Calculated properties

Formula & Space group & Case & Theory & Remark & Result \\
\hline
Ta3Nb8 & C2/m & - & PET-OMat-S (machine-learned potential) & - & volume 18.3 Å³/atom \\
Ga2Se2Te & I41md & As incorporated on the Se sublattice, 1/12 substitution & DFT-r2SCAN & - & lattice constant a 7.317 Å; lattice constant c 10.91 Å; mean distance from the doped site to its 3 nearest neighbours 2.440 Å; change in volume per atom 0.043 % \\
Ta3Nb5 & P4/mmm & neutral Nb vacancy (site 2 of 3), 32-atom cell & DFT-r2SCAN & - & density of states within about 0.4 eV of the Fermi level 1.305 states/eV per atom \\
SrIr2B2 & Fddd & Ga incorporated on the B sublattice, 1/12 substitution & DFT-r2SCAN & - & density of states within about 0.4 eV of the Fermi level 0.185 states/eV per atom \\
V4PS8 & F-43m & neutral vanadium vacancy, 26-atom supercell, referenced to the pure elements & DFT-r2SCAN & doubtful: it includes the strain energy of another functional's geometry & defect formation energy 2.51 eV \\
ZrTi2Pd3GeSi2 & Cm & - & DFT-r2SCAN & - & volume 17.6 Å³/atom \\
Ta2W3 & - & (001)-cut slab, thickness ≈ 8 Å, indexed as {100} in the underlying cubic cell, Nb substituted for the outermost W & DFT-PBEsol & - & work function 3.96 eV \\
Tl2GeF6 & Fm-3m & (110) surface, 6.0 Å film & HSEsol & - & ionization energy 8.67 eV \\
Ti4SnC2Se & P-6m2 & neutral antisite Se on the Ti sublattice (site 1 of 2), supercell of 32 atoms & DFT-r2SCAN & - & density of states within about 0.4 eV of the Fermi level 0.445 states/eV per atom \\
Ag2AuGaF6 & C2/m & neutral F vacancy (2-fold site), 30-atom cell, from the pure elements & DFT-HSE06 & doubtful: it includes the strain energy of another functional's geometry & defect formation energy 4.01 eV \\
Pd6InBi2 & P-62m & - & DFT-PBEsol & - & elastic constant C33 150.9 GPa; elastic constant C44 35.67 GPa; Poisson's ratio (Hill average) 0.382; longitudinal speed of sound in a polycrystal 3.890 km/s; transverse speed of sound in a polycrystal 1.703 km/s; elastic Debye temperature 220.1 K \\
Ba2SbH & P4/nmm & - & RS-DDH & - & theoretical band gap 1.18 eV \\
Pd6Ag5Bi & Cmmm & (010) surface, 18.7 Å film & optB88-vdW & - & density of states within about 0.2 eV of the Fermi level 0.313 states/eV per atom \\
ScHfCu & P4/nmm & (100) surface, 6.3 Å film & DFT-PBEsol & - & surface energy 1.87 J/m2 \\
Ca3Au2Zn9 & C2/m & neutral antisite Au on the Ca sublattice (next to 2 Au and 14 Zn), 28-atom supercell, referenced to the pure elements & r2SCAN+SOC & - & defect formation energy 1.60 eV \\
NiSn3 (0001) & P63/m & 4.0 Å thin film & TM & doubtful: it includes the strain energy of another functional's geometry & surface energy 0.85 J/m2 \\